## monoclinic ZrO2 [P21/c], Cl on O's site next to interstitial F, charge 0, on the O site with 3 Zr at 2.05 to 2.16 Å, atom: Cl with 4 Zr at 2.48 to 2.90 Å, 1 F at 2.54 Å and 9 O at 2.55 to 3.02 Å, part of the defect
r²SCAN results
net Bader charge on Cl in the ground state: -0.68 e

## bare Si0.5Ge0.5(100), with buckled dimers (p(2×2)), Cl atom (bonded to Si of the surface) of reacted SiMe3Cl (split into C3H9Si (on Ge) and Cl (on Si)), coverage 0.82 per nm²
r2SCAN on r2SCAN+rVV10 geometries results
remark: one random arrangement of the alloy; other products may be lower
Cl Bader charge (ground state): -0.77 e
net Bader charge of the core-ionized chlorine atom, core-hole charge included: -0.04 e
number of electrons gained by the adsorbate on core-hole formation from Bader analysis, which overestimates the charge transfer: 0.17

## adsorbate-free Rh (111) facet, Cl atom (bonded to 3 Rh of the surface; one of 3 alike) of reacted PCl3 (split into P (on Rh) and 3 × Cl (on Rh)), at a coverage of 1.01/nm²
r2SCAN on r2SCAN+rVV10 geometries results
remark: other products may be lower
Cl Bader charge (ground state): -0.39 e
net Bader charge of the core-ionized chlorine atom, core-hole charge included: 0.00 e
number of electrons gained by the adsorbate on core-hole formation from Bader analysis, which overestimates the charge transfer: 0.71

## bare, unpassivated (110) NiAl, Cl atom (bonded to Si; one of 2 alike) of intact adsorbed SiH2Cl2, at a coverage of 1.08/nm²
r2SCAN on r2SCAN+rVV10 geometries results
remark: partly dissociated, with a bond stretched by over 18%
Cl Bader charge (ground state): -0.75 e
net Bader charge of the core-ionized chlorine atom, core-hole charge included: -0.07 e
number of electrons gained by the adsorbate on core-hole formation from Bader analysis, which overestimates the charge transfer: 0.67

## dimerized Si(100) (2×1) with a monolayer of Cl, one on each dimer atom, surface Cl atom (bonded to Mo of the adsorbate; 2.4 Å above the adsorbate-free surface's top heavy atom) beside reacted MoO2Cl2 (turned into Cl3MoO2 (with Cl from the slab, on Si)), at a coverage of 0.85/nm²
r2SCAN on r2SCAN+rVV10 geometries results
remark: other products may be lower; less sure, as electrons probably drifted into a level that the hole pulls down
net Bader charge of the core-ionized chlorine atom, core-hole charge included: 0.12 e

## clean C54 TiSi₂(001) surface, Cl atom (bonded to 2 Ti of the surface) of adsorbed atomic Cl, at a coverage of 0.64/nm²
r2SCAN on r2SCAN+rVV10 geometries results
remark: the thin slab distorts; the surface is metastable, as it has a lower form; includes a rearrangement of the slab; a bond of the surface opens
Cl Bader charge (ground state): -0.70 e
net Bader charge of the core-ionized chlorine atom, core-hole charge included: -0.07 e
number of electrons gained by the adsorbate on core-hole formation from Bader analysis, which overestimates the charge transfer: 0.37

## adsorbate-free Mo (110) facet, Cl atom (in ClTi; bonded to Ti, and to Mo of the surface) of the adsorbed product of the step TiCl2* → TiCl* + Cl* (earlier: TiCl4 dissociates at its bond to Cl, then the fragment gives Cl to the face), at a coverage of 0.89/nm²
r2SCAN on r2SCAN+rVV10 geometries results
remark: the product may have lower forms
Cl Bader charge (ground state): -0.67 e
net Bader charge of the core-ionized chlorine atom, core-hole charge included: -0.09 e
number of electrons gained by the adsorbate on core-hole formation from Bader analysis, which overestimates the charge transfer: 0.68

## clean NiSi(010) (Pnma setting, b the shortest axis), Cl atom (in BCl2; bonded to B) of reacted BCl3 (split into BCl2 (on Ni and Si) and Cl (on Si)), at a coverage of 0.89/nm²
r2SCAN on r2SCAN+rVV10 geometries results
remark: the thin slab distorts; the surface is metastable, as it has a lower form; other products may be lower
Cl Bader charge (ground state): -0.71 e
net Bader charge of the core-ionized chlorine atom, core-hole charge included: -0.04 e
number of electrons gained by the adsorbate on core-hole formation from Bader analysis, which overestimates the charge transfer: 0.83

## bare amorphous InGaZnO4, Cl atom (bonded to Cl, and to O of the surface) of intact adsorbed Cl2, coverage 0.86 per nm²
r2SCAN on r2SCAN+rVV10 geometries results
remark: one small patch, and a learned potential made the glass; partly dissociated, with a bond stretched by over 18%; at best metastable, as a reacted form is lower
Cl Bader charge (ground state): 0.03 e

## amorphous Si3N4 with 4.3 NH2 and 4.3 NH per nm², Cl atom (bonded to Zr; one of 4 alike) of intact adsorbed ZrCl4, coverage 0.86 per nm²
r2SCAN on r2SCAN+rVV10 geometries results
remark: one small patch, and a learned potential made the glass; the surface is metastable, as it has a lower form
Cl Bader charge (ground state): -0.67 e
net Bader charge of the core-ionized chlorine atom, core-hole charge included: 0.03 e
number of electrons gained by the adsorbate on core-hole formation from Bader analysis, which overestimates the charge transfer: 0.16
highest minus lowest initial-state Cl 2p3/2 core-level shift (CLS) among like atoms: 0.23 eV

## bare, unpassivated (110) GaAs, Cl atom (bonded to Ga of the surface) of the adsorbed product of the step MoO2Cl2 → MoO2Cl* + Cl*, at a coverage of 0.74/nm²
r2SCAN on r2SCAN+rVV10 geometries results
remark: the product may have lower forms
Cl Bader charge (ground state): -0.61 e
net Bader charge of the core-ionized chlorine atom, core-hole charge included: 0.06 e
number of electrons gained by the adsorbate on core-hole formation from Bader analysis, which overestimates the charge transfer: 0.25

## bare Ge(100) in the p(2×2) buckled-dimer reconstruction, Cl atom (in Cl3Hf; bonded to Hf; Cl-Hf 2.29 Å) of the adsorbed product of the step HfCl4 → HfCl3* + Cl*, at a coverage of 0.78/nm²
r2SCAN on r2SCAN+rVV10 geometries results
remark: the product may have lower forms; less sure, as electrons probably drifted into a level that the hole pulls down
net Bader charge of the core-ionized chlorine atom, core-hole charge included: 0.10 e
number of electrons gained by the adsorbate on core-hole formation from Bader analysis, which overestimates the charge transfer: 0.42

## amorphous Al₂O₃ with 7.2 OH groups/nm², Cl atom (bonded to In, and to Al of the surface) of intact adsorbed InCl3, at a coverage of 0.90/nm²
r2SCAN on r2SCAN+rVV10 geometries results
remark: one small patch, and a learned potential made the glass; the surface is metastable, as it has a lower form; a bond of the surface opens
Cl Bader charge (ground state): -0.74 e
net Bader charge of the core-ionized chlorine atom, core-hole charge included: 0.01 e
number of electrons gained by the adsorbate on core-hole formation from Bader analysis, which overestimates the charge transfer: 0.17

## AlN(101̄0) surface with every topmost Al capped by one OH and every topmost N by one H, Cl atom (no bond to the surface; accepting an H bond from N, accepting 2 H bonds from O) of reacted HCl (split into Cl (with no bond to the surface) and H (on O)), at a coverage of 1.08/nm²
r2SCAN on r2SCAN+rVV10 geometries results
remark: the surface is metastable, as it has a lower form; other products may be lower
Cl Bader charge (ground state): -0.73 e
net Bader charge of the core-ionized chlorine atom, core-hole charge included: 0.05 e
number of electrons gained by the adsorbate on core-hole formation from Bader analysis, which overestimates the charge transfer: 0.21

## α-cristobalite SiO₂(101) surface with 4.9 single silanol groups per nm², Cl atom (in Cl3H2HfO3Ti; bonded to Ti; accepting an H bond from O; one of 3 alike) of the adsorbed product of the step Hf-O-H* + TiCl4 → Hf-O-TiCl3* + HCl (earlier: HfCl4 binds at O-H and loses Cl as HCl, then H2O replaces the grafted group's Cl with OH, releasing HCl (three times)), at a coverage of 0.61/nm²
r2SCAN on r2SCAN+rVV10 geometries results
remark: the product may have lower forms
Cl Bader charge (ground state): -0.61 e
net Bader charge of the core-ionized chlorine atom, core-hole charge included: 0.07 e
number of electrons gained by the adsorbate on core-hole formation from Bader analysis, which overestimates the charge transfer: 0.08
highest minus lowest initial-state Cl 2p3/2 core-level shift (CLS) among like atoms: 0.27 eV

## amorphous HfO₂ with 6.7 OH groups/nm², Cl atom (bonded to Ta, and to Hf of the surface) of intact adsorbed TaCl5, at a coverage of 0.84/nm²
r2SCAN on r2SCAN+rVV10 geometries results
remark: one small patch, and a learned potential made the glass; a bond of the surface opens
Cl Bader charge (ground state): -0.66 e
net Bader charge of the core-ionized chlorine atom, core-hole charge included: 0.03 e
number of electrons gained by the adsorbate on core-hole formation from Bader analysis, which overestimates the charge transfer: 0.15